Within LAK on r²SCAN geometries, an In atom (bonded to 6 O at 2.05 to 2.35 Å) in InGaZnO4 in a low-density amorphous state at 5.53 g/cm³ (melt-quench model no. 5, without defects) (remark: such values missed their lab check, which had only other elements; a learned potential made the glass) is found to have a ¹¹⁵In quadrupole coupling C_Q (eQV_zz/h) of -148 MHz.